Calculated properties

HSE06 gives CdPb3Sn2S6 in Pm a mixing energy relative to Pb2SnS3 and Cd2SnS3 in the Pmmn structure of 1.737 meV per atom.